| Compound | Symmetry | Case | Method | Remark | Result |
|---|---|---|---|---|---|
| titanium tantalum silicide (TiTa₂Si₆) | C222 | uniaxial [100] strain of +0.8% | PET-MAD-S 1.6 (machine-learned potential) | - | average volume per atom 14.2 Å^3/atom |
| lutetium niobium oxide (LuNbO₄) | P2₁ | - | PBEsol | - | average volume per atom 11.5 Å^3/atom |
| Co-Ag-Sn compound Co₃Ag₃Sn₂ | Pmm2 | - | PET-OMat-S (machine-learned potential) | without LO-TO splitting | highest phonon wavenumber at q = 0 (without LO–TO splitting) 190 cm-1 |
| zirconium carbide (Zr₂C) | R-3m | - | LDA | - | theoretical E_gap 0.00 eV |